First-principles data

1. Ba2ZnUO6 (Fm-3m): r²SCAN (remark: doubtful) hole effective mass (harmonic mean over directions) 1.359 m_0
2. CsCrS2O8 (P-3): HSE06 (remark: doubtful) hole effective mass (harmonic mean over directions) 5.641 m_0
3. C16H11N3 (P-1), under an applied pressure of 2 GPa: LDA hole effective mass (harmonic mean over directions) 1.782 m_0
4. ordered Sn0.2Ge0.8Se0.8Te0.2 (R3m): r2SCAN+rVV10 hole effective mass (harmonic mean over directions) 0.373 m_0
5. La3Ag3Bi4 (I-43d): PBEsol hole effective mass (harmonic mean over directions) 0.432 m_0
6. InAl2BN4 (Cm): PBEsol hole effective mass (harmonic mean over directions) 0.770 m_0
7. SrB2PtO6 (R-3), -3.6% biaxial strain parallel to (0001): TASK hole effective mass (harmonic mean over directions) 2.652 m_0
8. MgGeO3 (P21/m), at 3 GPa: OFR2 hole effective mass (harmonic mean over directions) 3.752 m_0